Simulation summary

[DFT (r2SCAN)] AlTi2C (No. 194), MAX structure, stretched along [2-1-10] with every other stress component held at zero: dilatation at 1% applied strain in tension = 0.7 %, dilatation at 2.5% applied strain in tension = 1.6 %, dilatation at 5% applied strain in tension = 3.2 %, dilatation at 7.5% applied strain in tension = 4.8 %, dilatation at 10% applied strain in tension = 6.4 %, dilatation at 12.5% applied strain in tension = 7.8 %
[DFT (r2SCAN)] PtAl2 (Fm-3m), fluorite-type structure, under a constant hydrostatic tension of 2 GPa, in tension along [100], other stresses relaxed, stress and strain counted from the hydrostatic state (remark: past the first instability in r2SCAN): dilatation at 40% applied strain in tension = 12.2 %, dilatation at 42.5% applied strain in tension = 13.5 %, dilatation at 45% applied strain in tension = 14.8 %, dilatation at 47.5% applied strain in tension = 16.2 %, dilatation at 50% applied strain in tension = 17.5 %, dilatation at 52.5% applied strain in tension = 18.9 %
[DFT (r2SCAN)] niobium trialuminide (NbAl3) (No. 139), D0₂₂, shear (001)/[010], all other stress components relaxed: shear-induced dilatation at 21% shear strain = 3.6 %
[DFT (r2SCAN)] cadmium telluride (CdTe) (No. 216), pure shear stress on the (111) plane in the [-1-12] direction: shear-induced dilatation at 1.4% shear strain = 0.0 %, shear-induced dilatation at 3.5% shear strain = 0.0 %, shear-induced dilatation at 7% shear strain = -0.2 %, shear-induced dilatation at 10.5% shear strain = -0.3 %, shear-induced dilatation at 14% shear strain = -0.6 %, shear-induced dilatation at 17.5% shear strain = -0.9 %
[DFT (r2SCAN)] ZrN (Fm-3m), in biaxial tension in (110), equal strains in the plane, free along its normal (remark: past the first instability in r2SCAN): relative volume change at 22% biaxial strain = 35.5 %, relative volume change at 24% biaxial strain = 39.3 %, relative volume change at 26% biaxial strain = 43.2 %, relative volume change at 28% biaxial strain = 46.8 %, relative volume change at 30% biaxial strain = 50.0 %
[DFT (r2SCAN)] SnAu (No. 194), NiAs-type, uniaxial tension along [0001], other stress components relaxed: dilatation at 10% applied strain in tension = 2.1 %
[DFT (r2SCAN)] GeTe (R3m), polar rhombohedral structure, in uniaxial strain normal to (11-20), lateral lattice held: dilatation at 1.2% applied strain in tension = 1.2 %, dilatation at 3% applied strain in tension = 3.0 %
[DFT (r2SCAN)] barium fluoride (BaF2) (No. 225), CaF2-type, under pure shear stress on (001) along [100] (remark: past the first instability in r2SCAN): shear-induced dilatation at 31.5% shear strain = 0.3 %, shear-induced dilatation at 35% shear strain = 0.1 %, shear-induced dilatation at 38.5% shear strain = -0.4 %, shear-induced dilatation at 42% shear strain = -1.1 %, shear-induced dilatation at 45.5% shear strain = -2.0 %